According to r2SCAN+D4, BiSbS3 in C2 (+3% biaxial strain in the (001) plane, other dimensions held) has a direction-averaged hole mass mh (harmonic mean) of 0.946 m_0, an energy relative to the unstrained structure of 5.294 meV per atom and an average in-plane stress (tensile positive) of 0.983 GPa.
According to r2SCAN, ordered Ba0.5Sr0.5Hf0.5Ti0.5O3 in Pmmm (remark: doubtful) has a direction-averaged hole mass mh (harmonic mean) of 1.342 m_0.
At the LDA level, ordered Zr0.75Hf0.25O2 in Amm2 (remark: doubtful) shows a direction-averaged hole mass mh (harmonic mean) of 1.148 m_0.
According to PBE+U, Cs2CuSbF6 in P4/mmm has a direction-averaged hole mass mh (harmonic mean) of 1.809 m_0.
According to PBEsol, Pb2TiSnO6 in Amm2 (remark: doubtful: the cell's symmetry or starting geometry may have kept it from a lower structure) has a direction-averaged hole mass mh (harmonic mean) of 0.625 m_0.
According to r2SCAN+D3(BJ), ZrF4 in P2/c (remark: doubtful) has a direction-averaged hole mass mh (harmonic mean) of 2.858 m_0.
At the GLLB-SC level, K3Sb in P63/mmc (remark: doubtful) shows a direction-averaged hole mass mh (harmonic mean) of 2.096 m_0.
At the PBEsol level, Mg6S5Te in P3m1 shows a direction-averaged hole mass mh (harmonic mean) of 0.450 m_0.